First-principles data

Within LAK on r²SCAN geometries, Ge (Fd-3m) doped with 0.781 at.% substitutional Si (3.4×10²⁰ cm⁻³) (periodic array of neutral dopants, at the undoped r2SCAN lattice, no spin-orbit coupling, conduction band edge taken at L) (remark: not checked against measurements) is found to have a calculated band gap of the undoped host of 0.754 eV and a calculated gap between the doped cell's filled and empty bands (at the sampled k-points) of 0.755 eV.